Simulation summary

MgAl2(11-20) [P-3m1], 4.4 Å slab
functional: vdW-DF-C09
remark: doubtful: it includes the strain energy of another functional's geometry
surface energy: 1.08 J/m2

iron(111) [Fm-3m], 3.9 Å slab
functional: PET-OMat-S (machine-learned potential)
surface energy: 2.62 J/m2
measured: Fe (phase not stated): mean surface energy 1.95 J/m² (solid-vapor surface)

Ru2PtNi(010) [C2/m], 4.0 Å slab
functional: r²SCAN+rVV10
remark: doubtful: it includes the strain energy of another functional's geometry
surface energy: 3.00 J/m2

In2NAs(11-20) [R3m], 5.8 Å slab
functional: r2SCAN
remark: doubtful: it includes the strain energy of another functional's geometry
surface energy: 0.55 J/m2

Ta2O5 [Cmmm], (010) surface, 6.5 Å film
functional: r2SCAN
surface energy: 0.82 J/m2

VWSi4(010) [Cmmm], 15.6 Å slab
functional: r2SCAN
remark: doubtful: it includes the strain energy of another functional's geometry
surface energy: 2.45 J/m2

HfTaC2(11-20) [R-3m], 6.3 Å slab
functional: PBE
remark: doubtful: it includes the strain energy of another functional's geometry
surface energy: 3.63 J/m2

ScHf5 [P-62m], (10-10) surface, 9.5 Å film
functional: PBE
remark: doubtful: it includes the strain energy of another functional's geometry
surface energy: 2.11 J/m2